DFT results

clean m-HfO$_{2}$($\bar{1}$11), F atom (bonded to C; one of 2 alike) of intact adsorbed CHF3, adsorption density 0.76 nm⁻² / HSE06 ΔSCF on r²SCAN+rVV10 geometries (remark: its lab check passed, but had no case like this) / F 1s BE (vs. E$_{vac}$ of the adsorbate-free surface, one-point calibration to experiment): 694.20 eV